First-principles data

According to DFT (r2SCAN), Mn4Pd15Bi (P4/mmm) has a sizes of spin moments (with spin-orbit coupling, Mn) of 4.18 μB.
At the r²SCAN+U level, In₃UBr₆ (P2₁/c, #14) shows a sizes of spin moments (with spin-orbit coupling, U) of 2.67 μB and a net spin moment (with spin-orbit coupling) of 2.90 μB per formula unit.
According to DFT (r2SCAN), Nb₂Co₃Pt₄ (C2/m, #12) has a sizes of spin moments (with spin-orbit coupling, Co) of 1.89 μB and a net spin moment (with spin-orbit coupling) of 5.46 μB per formula unit.
According to r²SCAN+U, Ac2CuMnO6 (C2/m) has a sizes of spin moments (with spin-orbit coupling, Cu) of 0.71 μB and a sizes of spin moments (with spin-orbit coupling, Mn) of 2.83 μB.
At the DFT (r2SCAN) level, La₅Ir₂O₁₂ (C2/m, #12) shows a sizes of spin moments (with spin-orbit coupling, Ir) of 0.50 μB.
At the r²SCAN+U+rVV10 level, CsBiMn₂Br₈ (R32, #155) shows a sizes of spin moments (with spin-orbit coupling, Mn) of 4.35 μB.
At the r²SCAN+rVV10 level, CsPuSnCl₆ (C2, #5) shows a sizes of spin moments (with spin-orbit coupling, Pu) of 4.53 μB and a net spin moment (with spin-orbit coupling) of 4.86 μB per formula unit.
According to r²SCAN+rVV10, NaAc₂USe₆ (R3, #146) has a sizes of spin moments (with spin-orbit coupling, U) of 1.19 μB.
According to DFT (r2SCAN), Hf₃Zr₃VBi₂ (P6̄2m, #189) has a sizes of spin moments (with spin-orbit coupling, V) of 1.15 μB.
According to DFT (r2SCAN), Pd4Pt (R-3m) has a sizes of spin moments (with spin-orbit coupling, Pd) of 0.41 μB, a sizes of spin moments (with spin-orbit coupling, Pt) of 0.34 μB and a net spin moment (with spin-orbit coupling) of 1.91 μB per formula unit.
At the DFT (r2SCAN) level, Cr₂CoPt₉ (P4/mmm, #123) shows a sizes of spin moments (with spin-orbit coupling, Cr) of 3.22 μB and a sizes of spin moments (with spin-orbit coupling, Co) of 2.30 μB.
At the DFT (r2SCAN) level, AcZrRuO₆ (P312, #149) shows a sizes of spin moments (with spin-orbit coupling, Ru) of 1.62 μB.
At the DFT (r2SCAN) level, Fe2Pd3Pt2 (Cmmm) shows a sizes of spin moments (with spin-orbit coupling, Fe) of 3.33 μB and a sizes of spin moments (with spin-orbit coupling, Pt) of 0.26 μB.
According to r²SCAN+U+rVV10, CsTlCuCl4 (P21/m) has a sizes of spin moments (with spin-orbit coupling, Cu) of 0.59 μB.
According to r²SCAN+rVV10, Tl2UCl5F (Cm) has a sizes of spin moments (with spin-orbit coupling, U) of 1.49 μB and a net spin moment (with spin-orbit coupling) of 1.89 μB per formula unit.
At the r²SCAN+U level, Ni₃Mo₂O₈(TeO₃) (C2/m, #12) shows a sizes of spin moments (with spin-orbit coupling, Ni) of 1.69 μB.
According to r²SCAN+rVV10, USCl₉ (P2₁2₁2₁, #19) has a sizes of spin moments (with spin-orbit coupling, U) of 0.99 μB.
At the DFT (r2SCAN) level, FePt (Pmma, #51) shows a sizes of spin moments (with spin-orbit coupling, Fe) of 3.33 μB, a sizes of spin moments (with spin-orbit coupling, Pt) of 0.43 μB and a net spin moment (with spin-orbit coupling) of 3.62 μB per formula unit.
According to DFT (r2SCAN), Fe₆Pd₅Pt (Immm, #71) has a sizes of spin moments (with spin-orbit coupling, Fe) of 3.27 μB, a sizes of spin moments (with spin-orbit coupling, Pd) of 0.37 μB, a sizes of spin moments (with spin-orbit coupling, Pt) of 0.43 μB and a net spin moment (with spin-orbit coupling) of 21.00 μB per formula unit.
According to r²SCAN+rVV10, Na₃NpGe₂Te₆ (C2/m, #12) has a sizes of spin moments (with spin-orbit coupling, Np) of 3.06 μB and a net spin moment (with spin-orbit coupling) of 2.65 μB per formula unit.
According to r²SCAN+U, Sr₃BiMnO₆ (P2₁/c, #14) has a sizes of spin moments (with spin-orbit coupling, Mn) of 3.13 μB.
At the DFT (r2SCAN) level, ScRh2Bi (Fm-3m) shows a sizes of spin moments (with spin-orbit coupling, Rh) of 0.30 μB and a net spin moment (with spin-orbit coupling) of 0.67 μB per formula unit.
At the DFT (r2SCAN) level, Fe14RuIr (Cmmm) shows a sizes of spin moments (with spin-orbit coupling, Ru) of 0.74 μB, a sizes of spin moments (with spin-orbit coupling, Ir) of 0.61 μB and a net spin moment (with spin-orbit coupling) of 39.11 μB per formula unit.
At the DFT (r2SCAN) level, Fe₂NiPt (P4/mmm, #123) shows a sizes of spin moments (with spin-orbit coupling, Fe) of 3.12 μB, a sizes of spin moments (with spin-orbit coupling, Ni) of 0.81 μB, a sizes of spin moments (with spin-orbit coupling, Pt) of 0.37 μB and a net spin moment (with spin-orbit coupling) of 7.10 μB per formula unit.